Calculated properties

MgScSe2I (P2/m, no. 10), cell parameters taken from MgAlSe2I | DFT-PBEsol | bulk modulus 30 GPa
magnesium zinc oxide (Mg2ZnO3) (P-3m1, no. 164), under uniaxial strain of -3.6% in the [0001] direction, other dimensions fixed | DFT-PBE | mean distance to the closest neighbouring atom 2.103 Å | shortest center-to-vertex distance in the Zn coordination polyhedron 2.140 Å | longest Zn–X distance (X = first-shell neighbor) 2.140 Å